Calculated properties

When a silicon vacancy (VSi) in tetragonal As4Mg2SiSn (No. 82) (in the growth regime where the defect forms most readily) is calculated with r²SCAN+rVV10 with HSE06 band edges, the formation energy with Fermi level in mid gap is 1.88 eV.
We ran r²SCAN with HSE06 band edges on magnesium-site neodymium (NdMg) in orthorhombic GeMg2N4Sn (No. 31) (chemical potentials set by the host's decomposition products) and found that its formation energy with Fermi level in mid gap is 1.14 eV.
We ran r2SCAN on the (001) surface plane of orthorhombic CuDy2Ge6 (No. 38) (2 Ge termination above Cu) and found that its work function is 5.29 eV.
When the (111) surface plane of CsCl-type AgY (half a plane of Ag termination above Y) is calculated with r2SCAN, the surface energy is 1.18 J/m².
When the (11-1) surface plane of monoclinic LaO4Sr (No. 8) (O termination above O and SrLa, from the bulk band edges) is calculated with HSE06, the ionization potential is 6.77 eV.
We ran HSE06 on a tellurium vacancy (VTe) in orthorhombic CdSTe4Zn4 (No. 44) (Wyck. 4d, x/a = 0, y/b = 0.1, z/c = 0.3) and found that its transition level above valence band (+2/0) is 0.84 eV, its transition level below conduction band (+2/0) is 1.17 eV, its transition level above valence band (0/-2) is 1.66 eV and its transition level below conduction band (0/-2) is 0.35 eV.
We ran r2SCAN on the (130) surface plane of orthorhombic GeN2Zr4 (No. 63) (Ge termination above Zr) and found that its work function is 3.52 eV.
When monoclinic B3C4Gd4 (No. 10) is calculated with r2SCAN, the net moment is 0.00 μB per atom.